{"compound": "Si2GeC", "space_group": "I212121", "method": "DFT (PBEsol)", "arithmetic mean of the Voigt and Reuss shear moduli [GPa]": 90.35, "isotropic Young's modulus in the Voigt–Reuss–Hill (VRH) scheme [GPa]": 219.9, "mixing energy relative to Si3Ge and GeC3 in the P-4m2 structure [meV per atom]": -54.41}
{"compound": "monoclinic As4Ga5P", "space_group": "Cm", "system": "point defect Se_As (site 1 of 4), site fraction 1/20", "method": "r2SCAN meta-GGA", "remark": "doubtful", "substitutional energy [eV]": 0.5}
{"compound": "monoclinic CdH4MgO4", "space_group": "C2/m", "method": "r2SCAN+D4", "remark": "doubtful", "directional harmonic mean hole mass ⟨1/m_h*⟩⁻¹ [m0]": 1.200}
{"compound": "monoclinic Ge4S3Se", "space_group": "Cm", "system": "point defect Ga_Ge (site 1 of 3), site fraction 1/16", "method": "DFT (PBE)", "a [Å]": 11.54, "b-axis length [Å]": 7.588, "unit cell dimension c [Å]": 4.246, "average bond length at the dopant site (6 nearest neighbors) [Å]": 2.850, "ΔV_atom/V_atom [%]": 6.527}